Computed values

Q: What does SevenNet-l3i5 (machine-learned potential) give for Pt3Ni5Ge3Si5 (Pm)?
A: The average volume per atom is 13.9 A^3/atom.

Task: estimate the GGA-PBEsol result for LaSbAl2O6 (R3, #146).
Answer: average volume per atom 10.9 A^3/atom

Task: estimate the GGA-PBEsol result for HfMnSi2 (Pmn21, #31).
Answer: crystallographic density D_x 8.548 g/cm³, average nearest-neighbour interatomic distance 2.444 Å, a-axis lattice constant 3.824 Å, lattice parameter b 5.953 Å, cell parameter along the c axis 4.943 Å and average nearest-neighbor distance at the 15-coordinate Hf site 2.981 Å

Q: What does GGA-PBEsol give for cubic K3Sb (at 0.5 GPa) (remark: without LO-TO splitting)?
A: The maximum zone-center phonon frequency (no LO-TO splitting) is 122 cm^-1.

Task: estimate the GGA-PBEsol result for Bi3Sb (Pm) (+0.75% uniaxial strain along [001]).
Answer: energy difference ΔE with respect to the unstrained lattice 0.285 meV/atom and σ_uniaxial (tensile > 0) 0.413 GPa

Task: estimate the PET-OMat-S (machine-learned potential) result for LiInCl2 (P4/mmm, #123) (remark: without LO-TO splitting).
Answer: maximum zone-center phonon frequency (no LO-TO splitting) 205 cm^-1

Task: estimate the SevenNet-l3i5 (machine-learned potential) result for NiSi2 (Fm-3m) (-1% biaxial strain in the (111) plane) (remark: without LO-TO splitting).
Answer: maximum zone-center phonon frequency (no LO-TO splitting) 278 cm^-1

Q: What does TPSS give for ordered Ge0.75Sn0.25O2 (C2/m, #12) (remark: doubtful: it includes the strain energy of another functional's geometry)?
A: The enthalpy of formation is -1.70 eV atom⁻¹.

Q: What does WC give for Ti3AlB (Pm-3m)?
A: The mean density of states in a window of roughly ±0.2 eV centred on E_F is 0.616 states/eV per atom.

Task: estimate the GGA-PBE result for V9Au2Al (Pmmm, #47).
Answer: highest spin moment of any atom 0.230 μ_B

Task: estimate the PET-MAD-S 1.6+D3(BJ) (machine-learned potential) result for ordered HgS0.25Se0.75 (Pm, #6).
Answer: lowest zone-center optical phonon frequency (negative if imaginary) 15.01 cm^-1

Q: What does rev-vdW-DF2 give for Mo2SeTe3 (P-6m2) (remark: doubtful: the k-points may have missed a band edge, or a crossing of bands)?
A: The CBM effective mass is 0.68 m_e.

Task: estimate the GGA-PBE result for Y3Mn13C2 (P6/mmm, #191).
Answer: highest spin moment of any atom 1.790 μ_B

Task: estimate the PET-OMat-S (machine-learned potential) result for Ge9SnSi2 (Cm) (+4.5% uniaxial strain along [010], other dimensions held).
Answer: energy difference ΔE with respect to the unstrained lattice 16.10 meV/atom and σ_uniaxial (tensile > 0) 4.599 GPa

Q: What does GGA-PBEsol give for Zr3AlN (Pm-3m, #221)?
A: The average volume per atom is 17.2 A^3/atom.

Task: estimate the GGA-PBEsol result for Bi4AsO4I (C2/m, #12) (+2.25% strain along the [100] axis, no transverse cell relaxation).
Answer: theoretical E_gap 0.00 eV

Q: What does GGA-PBEsol give for NbW2CN2 (Cm, #8)?
A: The mean density of states in a window of roughly ±0.2 eV centred on E_F is 0.304 states/eV per atom.

Task: estimate the HSE result for a free-standing 2D crystal of PtS2.
Answer: ionization potential 7.06 eV

Q: What does PET-OMat-S (machine-learned potential) give for α-Zr (P63/mmc) (-1.5% biaxial strain in the (10-10) plane)?
A: The lowest zone-center optical phonon frequency (negative if imaginary) is 65.40 cm^-1.

Q: What does GGA-PBE give for ordered Si0.5Ge0.25Sn0.25 (P-4m2, #115) (under biaxial strain of -2.4% in the (001) plane)?
A: The average volume per atom is 24.3 A^3/atom.

Task: estimate the GGA-PBE result for PdNi (Pmmn, #59) (AFM stacking of FM (110) layers).
Answer: highest spin moment of any atom 0.490 μ_B and E − E(FM start) 80.72 meV per Ni atom

Q: What does GGA-PBE give for In3N2P (Cm)?
A: The a-axis lattice constant is 14.00 Å, the lattice parameter b is 3.773 Å, the cell parameter along the c axis is 9.020 Å, the crystallographic density D_x is 5.849 g/cm³, the average nearest-neighbour interatomic distance is 2.255 Å and the interaxial angle β in the conventional cell is 106.0 degrees.

Q: What does GGA-PBE give for In3Al3As2Sb4 (Cm, #8) (+2.25% uniaxial strain parallel to [001])?
A: The a-axis lattice constant is 19.10 Å, the lattice parameter b is 4.436 Å, the cell parameter along the c axis is 9.109 Å, the crystallographic density D_x is 4.715 g/cm³, the average nearest-neighbour interatomic distance is 2.678 Å and the shortest Al–neighbor distance in the first coordination shell is 2.606 Å.

Task: estimate the PET-MAD-S 1.6 (machine-learned potential) result for wurtzite HgS (P63mc).
Answer: lowest zone-center optical phonon frequency (negative if imaginary) 21.98 cm^-1